Simulation summary

Crystal	Case	Method	Remark	Result
N on O's site near the interface of Al2O3 on Al0.25Ga0.75N(0001)	1.0 Å into the amorphous Al2O3 from interface 1, the Ga face, (0001), of Al0.25Ga0.75N against Al2O3, at a site bonded to 2 Al + 1 Ga	TASK	one site in one model; one charge is only metastable; the glass itself may hold the carrier; a nearby site is lower; a lower state of another sort isn't counted; includes a wider rearrangement of the stack; not converged with the cell's size; the same calculation in HSE06 missed its lab check	transition level above valence band of Al0.25Ga0.75N (+4/+3) -0.59 eV
near-interface V_Ga for SiO₂ on polar-face Al₀.₂₅Ga₀.₇₅N	1.2 Å into the Al0.25Ga0.75N from interface 2, the N face, (000-1), of Al0.25Ga0.75N against SiO2, at a site bonded to 4 N	HISS	one site in one model; a metastable level in HSE06; the defect moves or rebonds away from this site; the same calculation in HSE06 missed its lab check	transition level above valence band of Al0.25Ga0.75N (-1/-2) 2.27 eV
N vacancy near the interface of Si₃N₄ on the polar faces of Al₀.₂₅Ga₀.₇₅N	5.5 Å into the amorphous Si3N4 from interface 1, the metal face, (0001), of Al0.25Ga0.75N against Si3N4, at a site bonded to 3 Si	TASK	one site in one model; a metastable level in HSE06; the defect moves or rebonds away from this site; the same calculation in HSE06 missed its lab check	transition level above valence band of Al0.25Ga0.75N (+1/0) 2.85 eV; transition level above valence band of Al0.25Ga0.75N (0/-1) 1.60 eV